Simulation summary

Q: What does DFT (r2SCAN) give for Si: silicon with 1 O and 1 H added, and 1 Si removed, in charge state −1, structure e6172f?
A: The energy from the start is -1.05 eV.

Task: estimate the PBEsol result for HfO2: monoclinic HfO2 with 1 F, 3 O and 1 Si added, and 1 Hf removed, in charge state −1, structure ff3274.
Answer: energy from the start -2.48 eV

Task: estimate the PBEsol result for SiC: 4H-SiC with 2 Cl and 1 H added, in charge state +2, structure 57a040.
Answer: energy from the start -2.24 eV